Computed values

When the reaction Zr(N(CH3)2)2* + H* → Zr(N(CH3)2)* + HN(CH3)2* on Si-terminated ZrSi2(021) (axes c < a < b) is calculated with harmonic transition-state theory on optB88-vdW//rev-vdW-DF2 (remark: the same calculation in rev-vdW-DF2 missed its lab check on barriers; the saddle is only one stage's, and another may be higher; DFT didn't follow the whole path), the common logarithm of the rate constant of the forward reaction in s⁻¹ per site, at 200 °C and unit coverages is 1.5, the common logarithm of the rate constant of the forward reaction in s⁻¹ per site, at 300 °C and unit coverages is 3.6, the common logarithm of the rate constant of the forward reaction in s⁻¹ per site, at 400 °C and unit coverages is 5.1 and the log10(k<sub>rev</sub>/s⁻¹) at 300 °C, per site at unit coverages is 9.1.
We ran PBE0-D3(BJ)//ωB97X-D3(BJ) on the gas-phase dissociative ionization e⁻ + GaHMeCl → GaHCl + CH3⁺ + 2 e⁻ (remark: not checked against measurements) and found that its thermochemical onset at 0 K is 13.09 eV.
We ran LAK on r²SCAN geometries on an O atom (of a hydroxyl; neighbours Zn at 1.96 Å (which has 3 O), Ga at 1.96 Å (5 O), Zn at 2.24 Å (5 O); H at 1.004 Å; 1.0 Å from the defect) at interstitial H (charge -1; as a hydroxyl; nearest metals Ga at 2.4 Å, Zn at 2.4 Å, Zn at 2.6 Å, Zn at 2.7 Å and Zn at 2.9 Å) in a-In–Ga–Zn–O with cation ratio In:Ga:Zn = 2:1:2 (remark: such values missed their lab check; a learned potential made the glass; metals trap two of the electrons, and in HSE06 such forms are almost never as stable as charge +1; includes a lasting rearrangement of the glass; the sign means little, as η is near 1) and found that its ¹⁷O quadrupole coupling constant (C_Q) is -4.74 MHz and its EFG asymmetry parameter η is 0.87.
We ran HSE06 ΔSCF on r²SCAN+rVV10 geometries on a surface Hf atom (bonded to 7 O; 1.6 Å below the adsorbate-free surface's top heavy atom) beside reacted SiMe3Cl (split into C3H9Si (on O) and Cl (on Hf)) on hydroxylated m-HfO<sub>2</sub>(-111) with terminal and bridging OH coverages of 2.3 and 2.3 nm⁻² (coverage 0.76 per nm²) (remark: its lab check passed, but had no case like this; other products may be lower; less sure for a transition metal in a compound) and found that its ΔBE(Hf 4f7/2) vs. the substrate peak is 0.23 eV.
We ran transition-state theory on optB88-vdW//r²SCAN+rVV10 on the reaction MoCl5 → MoCl4* + Cl* at a full inhibitor layer of 1,2,4-triazole (bound by triazole + OH* → C2H2N3* + H2O; 2.7 per nm²) on amorphous Al<sub>2</sub>O<sub>3</sub> with 7.2 OH/nm² (1.11 nm² cell, gas at 10 Pa) (remark: not checked against measurements; from a constrained structure, not a true saddle; one patch of a glass that a learned potential made; the product can fall back, so it assumes a further step that takes 1 s; the slab has a lower form; the top may be a constrained point on the way into the layer; with estimated vibrations) and found that its log10 of net reaction events per site per second at 250 °C, disregarding competing reactions is -1.9, its log10 of net reaction events per site per second at 400 °C, disregarding competing reactions is -2.2 and its log10 of net reaction events per site per second at 550 °C, disregarding competing reactions is -4.2.
When an O atom (bonded to 2 In and 2 Zn; 3.28 Å from the defect) at interstitial H (charge -1; as H on metal; nearest metals In at 1.9 Å, In at 2.3 Å, Ga at 3.2 Å, In at 3.2 Å and In at 3.3 Å) in low-density a-InGaZnO<sub>4</sub> (ρ = 5.53 g/cm³) is calculated with r²SCAN (remark: such values missed their lab check; a learned potential made the glass; usually not the lowest form at this charge; the sign means little, as η is near 1), the ¹⁷O quadrupole coupling constant (C_Q) is -1.71 MHz and the EFG asymmetry parameter η is 0.97.
We ran HSE06 on r²SCAN geometries on a Ga atom (bonded to 5 O; 3.77 Å from the defect) at an O vacancy holding one H (charge -1; as H on metal; the missing O was bonded to 4 In; nearest metals Ga at 1.7 Å, In at 1.7 Å, In at 1.8 Å, In at 3.2 Å and Zn at 3.6 Å) in a-In–Ga–Zn–O with cation ratio In:Ga:Zn = 4:1:1 (remark: such values missed their lab check; a learned potential made the glass; it may ionize in a larger cell; metals trap two of the electrons, and in HSE06 such forms are almost never as stable as charge +1) and found that its ⁷¹Ga QCC (C_Q) is -15.6 MHz.
When N on O's site with added H near the interface of amorphous Al2O3 on amorphous InGaZnO4 (2.7 Å into the amorphous InGaZnO4 from interface 2) is calculated with HSE (remark: one site in one model; includes a wider rearrangement of the stack; not checked against measurements), the E<sub>B</sub>, positive when bound, relative to interstitial H 4.7 Å deep in amorphous InGaZnO<sub>4</sub>, E<sub>F</sub> = E<sub>CBM</sub> of amorphous InGaZnO<sub>4</sub> is 0.14 eV.